Calculated properties

substrate-free film of 10 cation layers cut parallel to (11-20) from a wurtzite-type GaN crystal (P63mc), HF adsorbed on both faces, 3 per 29 Å² on each by r2SCAN+rVV10 (remark: not checked against measurements) -> surface stress f along the 5.19 Å cell axis (f > 0 for tension) -1.26 N/m, tension-positive surface stress at right angles to the cell's 5.19 Å side -0.02 N/m, shear surface stress abs(f_12) (axis 1 along the 5.19 Å lattice vector) 0.08 N/m